{"formula": "β-Fe2PO5", "xc": "rSCAN", "remark": "not the ground state", "total magnetic moment per atom [Bohr magnetons per atom]": 1.12}